When H₂S on the bare (101̄0) surface of wurtzite ZnO (coverage 0.75 per nm², reacted: split into SH (on Zn) and H (on O), 1 S-H bond opened) is calculated with RPBE-D3//r²SCAN+rVV10 (remark: not checked against measurements), the ΔE_ads, reactive, from the gas phase (exothermic < 0) is -2.00 eV.
When the fluorine interstitial neighboring a substitutional gold impurity in silicon-I (charge +1, spin 1/2, about Cs symmetry, nucleus: Si with 4 Si at 2.34 to 2.35 Å, 3.72 Å from the atom with the most spin) is calculated with HSE06 (remark: the isotropic part lacks core polarization), the smallest-magnitude principal value of the ²⁹Si hyperfine tensor is -32.0 MHz, the median-magnitude eigenvalue of A(²⁹Si) is -33.0 MHz and the ²⁹Si principal hyperfine coupling constant of largest magnitude is -53.9 MHz.
We ran rev-vdW-DF2 on an adsorbed hydrogen atom on a rhodium (111) surface already bearing 1.3 acetylacetonate groups per square nanometer (1.57 nm² cell, acac: acetylacetonate) and found that its Bader charge on the adsorbate (net) is -0.17 e, its adsorption-induced work function change is 0.00 eV and its highest harmonic wavenumber of the adsorbate is 1086 cm⁻¹.
When a C atom (bonded to 3 H and N; one of 6 alike) of intact adsorbed HfCp(NMe2)3 on bare Cu(111) (coverage 0.67 per nm²) is calculated with RPBE ΔSCF on r²SCAN+rVV10 geometries (remark: its lab check passed, but had no case like this), the carbon 1s electron binding energy below the Fermi level after calibration against a single experimental peak is 285.59 eV.
We ran rev-vdW-DF2 on the reaction Sc(CH3)Cp2* → ScCp2* + CH3* on Al/Sc-terminated Al3Sc(111) (remark: this method puts whole depositions too far uphill) and found that its ΔE_rxn (species adsorbed separately) is -0.20 eV.
When the reaction imidazole → N2C3H3* + H* (by N-H scission, opening one of the surface's Si-N bonds) on a-Si₃N₄ with 4.3 NH₂/nm² and 4.3 NH/nm² (cell footprint 1.16 nm², gas pressure set to 10 Pa) is calculated with transition-state theory on optB88-vdW//r²SCAN+rVV10 (remark: r2SCAN+rVV10 missed its lab check on sticking probabilities; its edge-sharing tetrahedra may be unusually reactive; one patch of a glass that a learned potential made; the product can fall back, so it assumes a further step that takes 1 s; the slab has a lower form), the base-10 logarithm of the per-site net rate in s⁻¹ at 150 °C, assuming no competing reactions is -4.7, the base-10 logarithm of the per-site net rate in s⁻¹ at 250 °C, assuming no competing reactions is -6.3, the base-10 logarithm of the per-site net rate in s⁻¹ at 350 °C, assuming no competing reactions is -7.3 and the base-10 logarithm of the per-site net rate in s⁻¹ at 450 °C, assuming no competing reactions is -8.1.
We ran ωB97M-V//ωB97X-D3(BJ) on gaseous GeCl and found that its lowest-energy spin multiplicity is 2.
We ran ωB97M-V with measured sublimation enthalpies on the reaction MoF6(g) + SiH2I2(g) → Mo(s) + SiF4(g) + 2 HF(g) + 2 I(g) (remark: this method missed its lab check) and found that its reaction enthalpy ΔH at T = 298 K is -2.63 eV.